formula, symmetry, system, theory, remark, enthalpy of formation [eV/atom], experiment
AlBiSc2O6, "R32, #155", -, DFT-r2SCAN, doubtful: it includes the strain energy of another functional's geometry, -2.84, -
B8N7P, "Pm, #6", -, DFT-r2SCAN, doubtful: it includes the strain energy of another functional's geometry, -0.96, -
PbSnS2, "R-3m, #166", -, DFT-PBEsol, -, -0.50, -
YLuAl2O6, P-3m1, -, MACE-MPA-0+D3(BJ) (machine-learned potential), -, -3.51, -
PbRuO3, Pm-3m, -, DFT-PBEsol, doubtful, -0.97, -
WSTe, R3m, -, DFT (LDA), doubtful: it includes the strain energy of another functional's geometry, -0.49, -
CsCl-type AuZn, -, -, WC, -, -0.22, formation enthalpy -0.239 eV/atom (298 K)
Ta2NbPN2, "Pm, #6", -, DFT-r2SCAN, -, -0.99, -
Cu2AuCl3, "P-3m1, #164", -, DFT (LDA), doubtful: it includes the strain energy of another functional's geometry, -0.27, -
Sc2Ta2Al3, "P6/mmm, #191", -, PET-OMat-S (machine-learned potential), -, -0.32, -
Ca2ZrTiO6, "I4/m, #87", -, DFT (LDA), doubtful: it includes the strain energy of another functional's geometry, -3.54, -
TaNiSi4, R-3m, -, DFT-r2SCAN, doubtful: it includes the strain energy of another functional's geometry, -0.19, -
CSi3, "P3m1, #156", -, DFT-PBE, -, 0.29, -
In4GaN5, "R-3m, #166", -, DFT-PBE, -, 0.30, -
La3YO6, R-3, -, SCAN, doubtful: it includes the strain energy of another functional's geometry, -3.85, -
TaWS3Se, "P3m1, #156", -, DFT (LDA), doubtful: it includes the strain energy of another functional's geometry, -1.00, -
ScTl2P2As, "P-6m2, #187", -, DFT (LDA), doubtful: it includes the strain energy of another functional's geometry, -0.01, -
HfTi2TaN4, P3m1, -, DFT-PBE, -, -1.50, -
SrLa, "P-6m2, #187", -, DFT (LDA), -, 0.17, -
LiPdAl2, Fm-3m, -, DFT-PBEsol, -, -0.64, -
In2Ga2AlSb5, "C222, #21", -, DFT-r2SCAN, -, -0.22, -
TiFePd, "Imma, #74", -, PET-OMat-S (machine-learned potential), -, -0.22, -
VNbS4, -, two-dimensional crystal, DFT-r2SCAN, doubtful: it includes the strain energy of another functional's geometry, -1.07, -
Mg2ZnSTe2, P3m1, -, DFT-PBE, -, -0.75, -
Sn3GeO4, "Cm, #8", -, rev-vdW-DF2, -, -1.29, -
HfTi2VSe8, "P2/m, #10", -, DFT-PBE, doubtful: it includes the strain energy of another functional's geometry, -0.93, -
Mo3ReS8, Pmm2, -, AM05, doubtful: it includes the strain energy of another functional's geometry, -0.73, -
HgPbTe2, "P-4m2, #115", -, DFT-PBE, -, -0.17, -
YHf2Zr, "Pmm2, #25", -, DFT-PBEsol, -, 0.08, -
Sn4SiGe3, "P3m1, #156", -, AM05, doubtful: it includes the strain energy of another functional's geometry, 0.07, -
HfGeSi, "F222, #22", -, DFT-PBEsol, -, -0.56, -
CrNbS2O10, P4, -, DFT-PBEsol, -, -1.70, -